{"compound": "Ba₃AlSb₂SO₈", "space_group": "Cm", "system": "middle impurity pair", "method": "SG4", "remark": "doubtful: it includes the strain energy of another functional's geometry", "E_int of the pair (< 0 for attraction) [eV]": -0.973}
{"compound": "Ba2CuO3", "space_group": "Immm", "system": "(100) surface, 9.4 Å film", "method": "MS-PBEl", "density of states N(E) averaged over approximately E_F ± 0.2 eV [states/eV per atom]": 0.241}
{"compound": "La₃CoSn", "space_group": "Pm3̄m", "system": "Co-site Ir, 1-in-8 replacement", "method": "DFT (r2SCAN)", "density of states N(E) averaged over approximately E_F ± 0.4 eV [states/eV per atom]": 0.664}
{"compound": "Ag₄Zn₅", "space_group": "I4/mmm", "system": "(100) facet, slab thickness = 12.4 Å", "method": "DFT-PBEsol", "density of states N(E) averaged over approximately E_F ± 0.2 eV [states/eV per atom]": 0.283}